At the optB88-vdW//rev-vdW-DF2 level, the reaction Ni(acac)2* → Ni(CH3C(O)CHC(CH2)O)(acac)* + H* on Ni/Si-terminated NiSi(111) precovered with 2.6 Si per nm² (1.54 nm² cell, acac: acetylacetonate) (remark: the same calculation in rev-vdW-DF2 missed its lab check on clean surfaces' barriers; it binds differently on the clean surface) shows an energy of the transition state less that on the clean surface, both relative to the gas of 1.47 eV.

At the RPBE//rev-vdW-DF2 level, the decomposition of (CH3)3CN* to CH3C(CH2)(CH3)N* + H* over silicon-terminated tetragonal MoSi2(112) with preadsorbed nitrogen (7.3 atoms/nm²) (1.24 nm² surface supercell) (remark: the layer has a lower arrangement that the search missed; the surface itself rearranges; may include a further rebuilding of the surface) shows an energy of the transition state less that on the clean surface, both relative to the gas of 0.11 eV.

At the r²SCAN+rVV10//rev-vdW-DF2 level, the reaction Ru(C6H6)(chd)* + O* → Ru(cyclo[CCHCHCHCHCH])(chd)* + OH* on Ru(0001) precovered with 5.0 O per nm² (1.59 nm² cell, chd: 1,3-cyclohexadiene) (remark: the same calculation in rev-vdW-DF2 missed its lab check on clean surfaces' barriers; the barrier may be too high, as the path starts above the reactants' lowest state; a lower path, on which other bonds change too, may exist; the clean surface's cell may differ in width) shows an energy of the transition state less that on the clean surface, both relative to the gas of 1.03 eV.

According to optB88-vdW//rev-vdW-DF2, the dissociation of adsorbed MoO2F2 into adsorbed MoOF2 and O on H-precovered Mo(110) (10.7 H atoms per nm²) (1.12 nm² surface supercell) (remark: the same calculation in rev-vdW-DF2 missed its lab check on clean surfaces' barriers; the clean surface was searched harder than the layer; only an estimate, as no saddle converged) has an energy of the transition state less that on the clean surface, both relative to the gas of 0.72 eV.